DFT results

| Compound | Space group | System | Theory | Remark | Result |
|---|---|---|---|---|---|
| YVN2Br2 | R3m | - | PBE+D3(BJ) | - | lattice constant a 3.619 Å; cell length c 28.47 Å; volumetric mass density 5.054 g cm⁻³; avg. NN distance r_NN 2.250 Å; shortest center-to-vertex distance in the Y coordination polyhedron 2.214 Å; longest Y bond length in the first coordination shell 2.336 Å |
| WZrSe4 | Pmn2_1, orthorhombic | - | LDA | - | density of states N(E) averaged over approximately E_F ± 0.4 eV 0.531 states/eV per atom |
| SbFeO3 | R3m, rhombohedral | - | PBE | - | m_e* 3.16 m₀ |
| MgCo6Ge6 | P6/mmm, hexagonal | - | r2SCAN | - | density of states N(E) averaged over approximately E_F ± 0.4 eV 0.437 states/eV per atom |
| cubic KTaO3 | - | - | LDA | doubtful | directional harmonic mean hole mass ⟨1/m_h*⟩⁻¹ 1.465 m₀ |
| AgCo2BiO4 | P4/nmm, tetragonal | - | PBE+U | - | enthalpy of formation -1.09 eV atom⁻¹ |
| CoCuAl2 | P4/mmm, tetragonal | +0.75% uniaxial strain parallel to [100] | AM05 | - | density of states N(E) averaged over approximately E_F ± 0.2 eV 0.494 states/eV per atom; average electron speed at the Fermi level 4.628 10⁵ m/s; spin polarisation near the Fermi level 1.17 %; largest local magnetic moment (spin contribution) 0.276 μ_B |
| Heusler FeCo2In | Fm-3m | -1.5% biaxial strain in the (001) plane | PBE | - | average electron speed at the Fermi level 5.091 10⁵ m/s; largest local magnetic moment (spin contribution) 2.810 μ_B; E(ε) − E(0) 3.056 meV per atom; ⟨σ_∥⟩ (tension positive) -2.319 GPa |